Computed values

Task: estimate the r²SCAN+rVV10 result for a freestanding ZrO2 membrane with (001) faces and 6 cation layers, derived from the polar oIII polymorph (Pca2_1) (polar axis c, with 1 HCl taken up on each face per 27 Å² cell, faces named by its polarization as cut) (remark: not checked against measurements; the film left that phase as it relaxed, and what it became depends on the search).
Answer: half the slab's total excess 2D stress along the 5.06 Å lattice vector (tensile positive) -1.31 N/m, surface excess stress per side of the slab, at right angles to the 5.06 Å cell axis (negative if compressive) -0.63 N/m and magnitude of the excess shear stress per face along the 5.06 Å cell edge 1.31 N/m